Computed values

| Formula | System | Method | Remark | Result |
|---|---|---|---|---|
| reaction Ir(C2H4)2(acac)* → Ir(C2H4)2* + acac* on Ir(111) precovered with 6.2 CH3 per nm² | 1.61 nm² cell, acac: acetylacetonate | rev-vdW-DF2 | this method missed its lab check on clean surfaces' barriers | energy barrier for the surface reaction from the adsorbed initial state 1.41 eV; Ea,app (from the gas-phase reactant) 0.69 eV |
| Rh(CH2CHCH2)3* → Rh(CH2CHCH2)2(CH2CHCH)* + H* on Rh(111) precovered with 5.1 H/nm² | 1.57 nm² of surface per periodic cell | optB88-vdW//rev-vdW-DF2 | the same calculation in rev-vdW-DF2 missed its lab check on clean surfaces' barriers; the barrier may be far too high, as the path may not begin at the reactant's lowest pose; the barrier may be too low, as DFT didn't follow the whole path | energy barrier for the surface reaction from the adsorbed initial state 1.00 eV; ΔEa,app (covered − clean), with gas-phase reference states -0.12 eV |
| surface reaction AlH(CH3)2* → AlH(CH3)* + CH3* on NiAl(110) (Al/Ni termination) precovered with 1.2 iPr-dad/nm² | 1.64 nm² cell, iPr-dad: 1,4-diisopropyl-1,4-diazabutadiene | r2SCAN+rVV10//rev-vdW-DF2 | the same calculation in rev-vdW-DF2 missed its lab check on clean surfaces' barriers | energy barrier for the surface reaction from the adsorbed initial state 0.47 eV; activation energy of the reverse reaction from the separately adsorbed products 0.26 eV; Ea,app (from the gas-phase reactant) -1.66 eV |
| reaction Ru(cymene)(chd)* → Ru(cymene)* + chd* on Ru(10-15) precovered with 5.9 O per nm² | 1.69 nm² cell, chd: 1,3-cyclohexadiene, cymene: p-cymene | r2SCAN+rVV10//rev-vdW-DF2 | the same calculation in rev-vdW-DF2 missed its lab check on clean surfaces' barriers; the layer rearranges into a higher form than its reference, and a lower one may exist; an adsorbate's ring lies on the surface, and has nearly left its metal; an adsorbed state may be short-lived; it may split as it lands; the barrier may be far too high, as the path may not begin at the reactant's lowest pose; the search may have missed a lower arrangement of the layer | energy barrier for the surface reaction from the adsorbed initial state 0.72 eV |
| CH3OH* → CH3O* + H* on Mo(321) precovered with 10.8 F/nm² | 1.11 nm² of surface per periodic cell | RPBE//rev-vdW-DF2 | the reactant is unbound in this method, so this means little | energy barrier for the surface reaction from the adsorbed initial state 0.78 eV |
| reaction Co(tmeda)Cl2* → Co(CH3N(CH2)CH2CH2N(CH3)CH3)Cl2* + H* on Si-terminated CoSi2(111) precovered with 2.7 N(CH3)2 per nm² | 1.49 nm² cell, tmeda: tetramethylethylenediamine | optB88-vdW//rev-vdW-DF2 | the same calculation in rev-vdW-DF2 missed its lab check on clean surfaces' barriers; a bond is so stretched that an adsorbate may be little more than its pieces; includes a transfer of charge that depends on the cell, and is probably overstated; further bonds break past the saddle | energy barrier for the surface reaction from the adsorbed initial state 2.06 eV |
| reaction Hacac* → acac* + H* on Al/Cu-terminated η2-CuAl(001) (axes b < c < a) | Hacac: acetylacetone (enol), acac: acetylacetonate | r2SCAN+rVV10//rev-vdW-DF2 | the same calculation in rev-vdW-DF2 missed its lab check; the surface itself rearranges | energy barrier for the surface reaction from the adsorbed initial state 0.90 eV; Ea,app (from the gas-phase reactant) -1.66 eV |
| reaction Ru(acac)2(CO)2* → Ru(acac)2(CO)* + CO* on Al-terminated RuAl(100) precovered with 1.9 CH3CH(CH2)CH3 per nm² | 1.61 nm² cell, acac: acetylacetonate | rev-vdW-DF2 | this method missed its lab check on clean surfaces' barriers | energy barrier for the surface reaction from the adsorbed initial state 0.91 eV; Ea,app (from the gas-phase reactant) -3.48 eV |